Calculated properties

reaction Mo(C6H6)(CO)3(g) + 3/2 O2(g) → Mo(s) + C6H6(g) + 3 CO2(g) by RPBE//rev-vdW-DF2 (remark: this method missed its lab check, putting depositions too far uphill) → electronic reaction energy ΔE_r -7.30 eV, reaction free energy at 200 °C with each gas at 1 bar -8.02 eV, reaction free energy at 300 °C with each gas at 1 bar -8.17 eV, reaction free energy at 400 °C with each gas at 1 bar -8.33 eV
reaction Ru(C6H6)(tmm)(g) + 4 NH3(g) → Ru(s) + C6H6(g) + 4 HCN(g) + 7 H2(g), tmm: trimethylenemethane by RPBE//rev-vdW-DF2 (remark: this method missed its lab check, putting depositions too far uphill) → electronic reaction energy ΔE_r 6.41 eV, reaction free energy at 200 °C with each gas at 1 bar 0.35 eV, reaction free energy at 300 °C with each gas at 1 bar -0.58 eV, reaction free energy at 400 °C with each gas at 1 bar -1.53 eV
reaction Rh(C2H4)2(acac)(g) + 18 O3(g) → Rh(s) + 9 CO2(g) + 11/2 H2(g) + 18 O2(g) + 2 H2O(g), acac: acetylacetonate by RPBE//rev-vdW-DF2 (remark: this method missed its lab check, putting depositions too far uphill) → electronic reaction energy ΔE_r -62.24 eV, reaction free energy at 200 °C with each gas at 1 bar -72.96 eV, reaction free energy at 300 °C with each gas at 1 bar -75.04 eV, reaction free energy at 400 °C with each gas at 1 bar -77.10 eV
reaction Ir(EtCp)(cod)(g) + 9/4 (CH3)3CNH2(g) → Ir(s) + 87/8 C2H4(g) + 9/4 HCN(g), cod: 1,5-cyclooctadiene by optB88-vdW//rev-vdW-DF2 (remark: this method missed its lab check, putting depositions too far uphill) → electronic reaction energy ΔE_r 10.92 eV, reaction free energy at 200 °C with each gas at 1 bar 1.82 eV, reaction free energy at 300 °C with each gas at 1 bar 0.14 eV, reaction free energy at 400 °C with each gas at 1 bar -1.53 eV